Calculated properties

Compound & Case & Method & Remark & Ionisation energy [eV] \\
\hline
RbAg2Cl3 & thin film exposing the (010) face, thickness: approx. 8 Å, indexing: ordered cell, substitution: Cu for outermost Ag & GGA-PBEsol & - & 4.26 \\
W2MoS4Te2 & atomically thin sheet & r²SCAN & doubtful & 4.81 \\